Compound  Symmetry  System  Theory  Remark  Result  observed
Cu  Fm-3m  (100) cleavage through a layer of substitutional Y on Cu sites, 3.92 Y per nm² or 1 per 4 primitive cells of the plane, neutral cell, cut between atomic planes 1.79 Å apart, with Y on the relaxed surface after cleaving  DFT (r2SCAN)  -  electron work function (of the face with Y) 2.62 eV  -
Co  P63/mmc  triangular 6-atom Co island on the (0001) surface, unreconstructed, one layer high on the crystal's own sites, 6×6 cell, bounded by A steps (square microfacets)  DFT (PBEsol)  -  electron work function 4.65 eV  -
(111) RuTi surface  Pm-3m  15.9 Å slab, relaxed in the 1×1 cell, cut between atomic planes 0.89 Å apart, with Ti outermost on one side and Ru on the other  DFT (r2SCAN)  r2SCAN probably overstates the clean faces' magnetism  electron work function (on the side cut with Ti outermost) 3.40 eV; electron work function (on the side cut with Ru outermost) 4.20 eV  -
TiB2  P6/mmm  (10-10) surface, AlB2-type structure, 15.7 Å slab, with a stepped cut in a cell of 3.02 × 6.45 Å  DFT (r2SCAN)  r2SCAN probably overstates the clean faces' magnetism  electron work function 3.49 eV  TiB2 (P6/mmm): work function = 3.88 eV (thermionic constant term, thermionic emission)
(501) Pt surface  Fm-3m  unreconstructed, vicinal to (100)  LDA on rescaled PBEsol geometries  not checked against measurements  electron work function 5.90 eV  Pt (fcc (A1), Fm-3m): work function = 5.3 eV (thermionic)
Al(111) with Ru in a quarter of its top layer  -  -  DFT (PBEsol)  the added element's arrangement is assumed  electron work function 4.23 eV  -
TiN(111), with a full layer of O in the places of the next N, and H on one O in three  -  -  rev-vdW-DF2  an idealized termination  electron work function 3.85 eV  -
Ru  P63/mmc  (0001) cleavage through a layer of substitutional Os on Ru sites, 3.95 Os per nm² or 1 per 4 primitive cells of the plane, neutral cell, cut between atomic planes 2.13 Å apart, with Os on the relaxed surface after cleaving  DFT (r2SCAN)  -  electron work function (of the face with Os) 5.10 eV  -
Ir  Fm-3m  cleavage through a sheet of In on Ir sites in the (111) plane, 3.91 In per nm² or 1 per 4 primitive cells of the plane, neutral cell, cut between atomic planes 2.22 Å apart, with In on the relaxed surface after cleaving  DFT (r2SCAN)  -  electron work function (of the face with In) 4.78 eV  -
(101) TiAl3 surface  I4/mmm  D022 structure, 17.4 Å slab, relaxed in the 1×1 cell, cut between atomic planes 0.87 Å apart, with Al outermost on both sides  DFT (r2SCAN)  r2SCAN probably overstates the clean faces' magnetism  electron work function (the lower of its 2 distinct values) 4.05 eV; electron work function (the higher of its 2 distinct values) 4.53 eV  -